We ran PBEsol on HSE06 geometries on the (N$_{\mathrm{O}}$ + N$_{\mathrm{O}}$) complex in InGaZnO$_{4}$ (space group P2/m, #10) (Ga and Zn ordered in rows, charge +3, spin 1/2, on the O site with 2 Ga and 2 Zn at a mean 1.99 Å and the O site with 1 Ga and 3 In at a mean 2.15 Å, about Cs symmetry, nucleus: In with 6 O at 2.10 to 2.40 Å and 1 N at 2.35 Å, 2.35 Å from the atom with the most spin) (remark: the isotropic part lacks core polarization) and found that its Fermi contact hyperfine parameter a of ¹¹⁵In is 161 MHz and its ¹¹⁵In dipolar hyperfine coupling T (A∥ = A$_{iso}$ + 2T) is 19.2 MHz.
When Ni on In's site in bixbyite In2O3 (space group Ia-3) (charge 0, spin 1/2, on the In site with 6 O at a mean 2.18 Å, about Ci symmetry, nucleus: In with 6 O at 2.14 to 2.27 Å, 3.3 Å from the atom with the most spin, mean of 2 alike) is calculated with DD-PBE0 on HSE06 geometries (remark: the isotropic part lacks core polarization), the Fermi contact hyperfine parameter a of ¹¹⁵In is -14.9 MHz and the ¹¹⁵In dipolar hyperfine coupling T (A∥ = A$_{iso}$ + 2T) is 0.59 MHz.
We ran HSE on a V$_{\mathrm{P}}$ center in InP (charge +2, spin 1/2, about C3v symmetry, nucleus: In with 3 P at 2.51 Å, 4.64 Å from the atom with the most spin) (remark: this charge is never the stable one; the isotropic part lacks core polarization) and found that its Fermi contact hyperfine parameter a of ¹¹⁵In is 58.3 MHz and its ¹¹⁵In dipolar hyperfine coupling T (A∥ = A$_{iso}$ + 2T) is 33.3 MHz.
We ran PBEsol on HSE06 geometries on the (In$_{\mathrm{Si}}$ + Ga$_{\mathrm{Si}}$) complex in Si (charge -1, spin 1/2, about C3v symmetry, nucleus: In with 3 Si at 2.52 Å and 1 Ga at 2.68 Å, part of the defect, 2.68 Å from the atom with the most spin) (remark: the isotropic part lacks core polarization) and found that its Fermi contact hyperfine parameter a of ¹¹⁵In is 107 MHz and its ¹¹⁵In dipolar hyperfine coupling T (A∥ = A$_{iso}$ + 2T) is 108 MHz.
We ran PBEsol on HSE06 geometries on the (V$_{\mathrm{Zn}}$ + In$_{\mathrm{Zn}}$) complex in ZnO (charge 0, spin 1/2, about C1 symmetry, nucleus: In with 4 O at 1.98 to 2.16 Å, part of the defect, 4.56 Å from the atom with the most spin) (remark: the isotropic part lacks core polarization) and found that its Fermi contact hyperfine parameter a of ¹¹⁵In is -6.13 MHz and its ¹¹⁵In dipolar hyperfine coupling T (A∥ = A$_{iso}$ + 2T) is -0.02 MHz.
We ran PBEsol on HSE06 geometries on the (V$_{\mathrm{O}}$ + In$_{\mathrm{Hf}}$) complex in monoclinic HfO$_{2}$ (charge -2, spin 1/2, on the O site with 3 Hf at a mean 2.08 Å, about C1 symmetry, nucleus: In with 3 O at 2.17 to 2.36 Å, part of the defect, 3.06 Å from the atom with the most spin) (remark: the isotropic part lacks core polarization) and found that its Fermi contact hyperfine parameter a of ¹¹⁵In is -168 MHz and its ¹¹⁵In dipolar hyperfine coupling T (A∥ = A$_{iso}$ + 2T) is 16.4 MHz.